DFT results

crystal	space group	case	functional	result
AuAgEu₂As₂	P6̄m2	-	N12	density of states within about 0.2 eV of the Fermi level 0.429 states/eV per atom; spin polarisation near the Fermi level 93.34 %; largest spin moment on one atom 6.665 μB
CuYO₃	R3̄c	+0.8% biaxial strain in the (0001) plane	HSE12s	density of states within about 0.2 eV of the Fermi level 0.165 states/eV per atom; energy relative to the unstrained cell 1.592 meV/atom; mean in-plane stress, positive in tension 2.961 GPa